{"formula": "tetragonal SrSc2PbO6", "sg": "No. 123", "case": "P = 3 GPa", "xc": "DFT (PBEsol)", "density of states within about 0.2 eV of the Fermi level [states/eV per atom]": 0.967}
{"formula": "NaHNb2O6", "sg": "R3", "xc": "DFT (PBEsol)", "remark": "doubtful: it includes the strain energy of another functional's geometry", "formation energy [eV per atom]": -2.37}
{"formula": "triclinic Sr5V2Cr3O14", "sg": "No. 1", "xc": "PBE+U", "formation energy [eV per atom]": -2.82}
{"formula": "B2 AuZn", "xc": "DFT (PBEsol)", "remark": "doubtful", "mean Fermi velocity [10⁵ m/s]": 15.21}
{"formula": "SmCo12B6", "sg": "R-3m", "xc": "DFT (PBE)", "formation energy [eV per atom]": -0.35}
{"formula": "trigonal W2Ta", "sg": "No. 164", "xc": "DFT (PBE)", "density [g/cm³]": 18.16, "mean distance to the nearest neighbour [Å]": 2.781, "lattice constant a [Å]": 4.552, "lattice constant c [Å]": 2.797, "mean distance from the Ta site to its 8 nearest neighbours [Å]": 2.796}
{"formula": "PbSiGe2", "sg": "R3m", "xc": "MS2", "volume [Å³ per atom]": 26.0}
{"formula": "monoclinic NbSbO5", "sg": "No. 9", "case": "-1.6% biaxial strain parallel to (001)", "xc": "DFT (PBE)", "energy relative to the unstrained cell [meV/atom]": 5.200, "mean in-plane stress, positive in tension [GPa]": -4.039}
{"formula": "orthorhombic K3Na2Cl5", "sg": "No. 71", "case": "[010] axis strained uniaxially by -0.5%", "xc": "HSE06@PBE", "calculated band gap [eV]": 6.42}
{"formula": "rhombohedral In2PBi", "sg": "No. 160", "xc": "DFT (PBE)", "density of states within about 0.2 eV of the Fermi level [states/eV per atom]": 0.185, "mean Fermi velocity [10⁵ m/s]": 3.719}
{"formula": "tetragonal GeBiInSe4", "sg": "No. 119", "xc": "r2SCAN meta-GGA", "remark": "doubtful", "density of states within about 0.2 eV of the Fermi level [states/eV per atom]": 0.093}
{"formula": "rhenium ditelluride", "case": "nanosheet, lattice parameters set to WTe2 values", "xc": "revPBE", "work function [eV]": 3.59}